First-principles data

PtPdZn2 [Pmmm] was studied in SevenNet-0 (machine-learned potential), where its volume equals 14.6 A^3/atom.

Within DFT (PBE), cubic H₄K₃Rb [Pm3̄m] is found to have a polycrystalline longitudinal sound velocity of 3.934 km/s, a polycrystalline shear wave velocity of 2.408 km/s and a Debye temperature ΘD from the average sound velocity of 272.6 K.

trigonal Al₂HfO₆Pb(112̄0) [P3̄m1] (3.5 Å thick) was studied in HSE06 hybrid DFT, where its computed minimum direct band gap equals 3.799 eV.

Within SCAN, CuAu-ordered AlAs₂Ga is found to have a volume of 22.8 A^3/atom.

Within DFT (PBE), O replacing N (site 2 of 4) in α-Ge₃N₄ (1 of 16 replaced) is found to have a lattice parameter along the a axis of 8.407 Å, a c-axis lattice parameter of 6.029 Å, a doped-site bond distance d_avg, averaged over the 3 nearest neighbours of 1.950 Å and a relative variation of the volume per atom of 1.941 %.

Nb replacing Ti in rutile O₂Ti (1 of 8 replaced) was studied in DFT (PBE) (remark: doubtful), where its net spin magnetisation per cell equals 0.336 μ_B and its largest local magnetic moment (spin contribution) equals 0.055 μ_B.

monoclinic Hf₃N₄Nb [C2/m] was studied in r2SCAN meta-GGA, where its volume equals 11.4 A^3/atom.

Within DFT-LDA, K2Ga3 [I4/mmm] is found to have a volume of 25.3 A^3/atom.

Within DFT (PBEsol), orthorhombic Cd₂S₃Zn [F222] (remark: doubtful) is found to have a static εr of 9.7.

Within PET-OMAD-S+D3(BJ) (machine-learned potential), a two-dimensional (2D) nanosheet of epsilon-InSe (1L) is found to have a cleaving energy of 0.50 J m⁻².

Within PBE+D3(BJ), Cd2AsPTe6 [Cm] is found to have a D_calc of 5.972 g/cc, an average nearest-neighbour interatomic distance of 2.590 Å, a lattice parameter along the a axis of 7.017 Å, a lattice parameter b of 12.16 Å, a c-axis lattice parameter of 7.496 Å and a conventional-cell β of 107.5 °.

Within PBE+D4, Cd2SeS [P-4m2] is found to have a polycrystalline shear wave velocity of 1.695 km/s and a Debye temperature ΘD from the average sound velocity of 189.2 K.